Calculated properties

According to rVV10, Sn3TaS2Se6 [P2/m] has a DOS near E_F (about ±0.4 eV) of 0.285 states/eV per atom, a G_VRH of 17.55 GPa, a modulus of elasticity (Hill average) of 44.81 GPa and a Poisson's ratio from the Hill-averaged bulk and shear moduli of 0.277.

According to TM, Al_Zr[0] in Al3VZr2 [R-3m] (24-atom cell, from the pure elements) (remark: doubtful: it includes the strain energy of another functional's geometry) has a defect formation energy of 0.9 eV.

According to DFT (r2SCAN), the (10-11) ULi2N2 surface [P-3m1] (10.5 Å film) has a WF of 2.5 eV.

According to mBEEF, S_Cl (2-fold site) in potassium manganese trichloride (KMnCl3) [I4/mcm] (1 in 24) (remark: doubtful: it includes the strain energy of another functional's geometry) has an energy of substitution of 2.9 eV.

At the DFT-LDA level, the (110) Cu2Au3Ge surface [P4/mmm] (8.8 Å film) (remark: doubtful: it includes the strain energy of another functional's geometry) shows a surface energy of 1.2 J/m2.

According to MACE-MPA-0 (machine-learned potential), AlAg6 [C2/m] has a bulk modulus B_0 of 83 GPa.

At the r2SCAN+rVV10 level, Vac_Ag[0] in Cu6AgNi [Pm] (32-atom cell) shows a DOS near E_F (about ±0.4 eV) of 0.448 states/eV per atom.

At the PET-OMat-S (machine-learned potential) level, the (111) surface of Mg8SiSn3 [Pm-3m] (3.8 Å film) shows a surface energy of 0.5 J/m2.

According to hybrid DFT (HSE06), the (11-20) surface of CsSmS2 [R-3m] (4.2 Å film) has a magnetization M of 1.2 Bohr magnetons per atom.

According to TASK, Al2In2PAs3 [Cmm2] (remark: doubtful) has an electron effective mass of 0.18 m0.

According to DFT (PBEsol), PbMgSSe [P-6m2] has a calculated E_gap of 0.7 eV.

At the DFT (r2SCAN) level, Hf_Nb in Co8MoNb2Ta [P-4m2] (1 in 4) (remark: doubtful: the cells may be in different spin or electronic states, so their differences needn't come from the stated change) shows a DOS near E_F (about ±0.4 eV) of 1.003 states/eV per atom and a total spin magnetic moment of the cell of 26.73 Bohr magnetons.

At the DFT (PBEsol) level, the (110) Pt4MoNb surface [Pmmm] (9.1 Å film) shows a WF of 5.2 eV.

According to rVV10, Vac_F[0] (site 2 of 2) in PdO2F2 [P-1] (30-atom cell) has a total spin magnetic moment of the cell of 1 Bohr magnetons and a maximum site-projected spin moment of 0.111 Bohr magnetons.

At the DFT (r2SCAN) level, Ag_Co[0] in Al4AgCo2 [R-3m] (28-atom cell, from the pure elements) shows a defect formation energy of 1.0 eV.

According to HSEsol, Hg6Cd9Te2Se13 [Cm] (close pair) (remark: doubtful: it includes the strain energy of another functional's geometry) has an E(pair) − E(isolated defects) of -0.077 eV.

At the DFT (PBEsol) level, a (010) film of AgAlTe2 (about 9 Å thick ({110} on the underlying cubic axes)) shows an ionisation energy of 4.8 eV.

At the DFT (r2SCAN) level, the (110) surface of Sc4TiSb5 [I4/mmm] (11.5 Å film) shows a WF of 4.1 eV.

According to hybrid DFT (HSE06), Cs3Bi3S3Te2Se [Cm] has a θ_D^el of 171.8 K.

According to DFT (PBEsol), the (001) NaAsS2 surface [C2/c] (11.0 Å film) has an ionisation energy of 5.1 eV.

According to HSE06+D3, Te substituting for I in PtBr2I2 [Cmmm] (1 in 10) has a calculated largest energy gap near the Fermi level of 1.144 eV, a calculated E_LUMO − E_HOMO of 1.144 eV, a total spin magnetic moment of the cell of 1 Bohr magnetons and a maximum site-projected spin moment of 0.669 Bohr magnetons.

According to PET-OMat-S (machine-learned potential), AgMgSr2 [P4/mmm] has a C44 of 15.62 GPa, a Poisson's ratio from the Hill-averaged bulk and shear moduli of 0.296, a speed of sound (longitudinal, polycrystalline) of 3.172 km s⁻¹, a shear sound speed (polycrystalline) of 1.706 km s⁻¹ and a θ_D^el of 176.1 K.

According to DFT (PBEsol), the (100) IrTi2 surface [I4/mmm] (6.1 Å film) has a surface energy of 2.9 J/m2.

At the HSE06+D3 level, a sheet of ZrSSe [Pmn21] (3 layers) shows an average nearest-neighbour interatomic distance of 2.592 Å, a thickness d from the bottommost to the topmost atom of 15.80 Å and a mean interlayer d-spacing of 6.305 Å.